Computed values

Crystal  Space group  Case  Functional  Remark  Result
HfSiO4  I41/amd  B on Si's site next to interstitial H, charge 0, C1 symmetry, atom: the defect's B, with 3 O as neighbours  r²SCAN  -  on-site force constant along the stiffest axis (all other atoms fixed) 46.6 eV/Å²; middle eigenvalue of the on-site force-constant matrix with all other atoms held fixed 36.4 eV/Å²; on-site IFC (softest axis, other atoms fixed) 13.4 eV/Å²
monoclinic IGZO (InGaZnO4)  P2/m  Si_Ga-O_i complex, Ga and Zn ordered in rows, charge +1, C1 but nearly Cs symmetry, atom: the defect's Si, with 5 O as neighbours  r²SCAN  -  on-site force constant along the stiffest axis (all other atoms fixed) 37.1 eV/Å²; middle eigenvalue of the on-site force-constant matrix with all other atoms held fixed 36.7 eV/Å²; on-site IFC (softest axis, other atoms fixed) 27.1 eV/Å²
alpha-quartz silicon dioxide  -  C_O-Na_i complex, charge -1, C1 symmetry, atom: the defect's C, with 3 Si as neighbours  r²SCAN  -  on-site force constant along the stiffest axis (all other atoms fixed) 48.2 eV/Å²; middle eigenvalue of the on-site force-constant matrix with all other atoms held fixed 41.2 eV/Å²; on-site IFC (softest axis, other atoms fixed) 6.92 eV/Å²
silicon (Si)  -  Au_Si-H_i complex, charge 0, Cs symmetry, atom: the defect's H, with 1 Si and 1 Au as neighbours  r²SCAN  the ground state's spin is unsure  on-site force constant along the stiffest axis (all other atoms fixed) 9.05 eV/Å²; middle eigenvalue of the on-site force-constant matrix with all other atoms held fixed 3.80 eV/Å²; on-site IFC (softest axis, other atoms fixed) 0.56 eV/Å²; E_ZP(H) − E_ZP(D) in the harmonic approximation 53 meV
4H-silicon carbide  -  P_Si-H_i complex, 4H polytype, charge 0, Cs symmetry, atom: the defect's P, with 1 H and 4 C as neighbours  r²SCAN  -  on-site force constant along the stiffest axis (all other atoms fixed) 32.3 eV/Å²; middle eigenvalue of the on-site force-constant matrix with all other atoms held fixed 32.0 eV/Å²; on-site IFC (softest axis, other atoms fixed) 17.6 eV/Å²
sinoite (disilicon dinitride oxide)  -  B_Si, charge -1, C1 symmetry, atom: the defect's B, with 1 O and 3 N as neighbours  r²SCAN  -  on-site force constant along the stiffest axis (all other atoms fixed) 23.5 eV/Å²; middle eigenvalue of the on-site force-constant matrix with all other atoms held fixed 21.2 eV/Å²; on-site IFC (softest axis, other atoms fixed) 20.4 eV/Å²
BN  F-43m  interstitial H, charge -1, C3v symmetry, atom: the defect's H, with 1 B as neighbours  r²SCAN  -  on-site force constant along the stiffest axis (all other atoms fixed) 24.7 eV/Å²; middle eigenvalue of the on-site force-constant matrix with all other atoms held fixed 13.1 eV/Å²; on-site IFC (softest axis, other atoms fixed) 13.0 eV/Å²; E_ZP(H) − E_ZP(D) in the harmonic approximation 113 meV
cubic indium sesquioxide  -  Al_In-H_i complex, charge +1, C1 symmetry, atom: the defect's H, with 1 O as neighbours  r²SCAN  -  on-site force constant along the stiffest axis (all other atoms fixed) 40.9 eV/Å²; middle eigenvalue of the on-site force-constant matrix with all other atoms held fixed 3.50 eV/Å²; on-site IFC (softest axis, other atoms fixed) 2.42 eV/Å²; E_ZP(H) − E_ZP(D) in the harmonic approximation 90 meV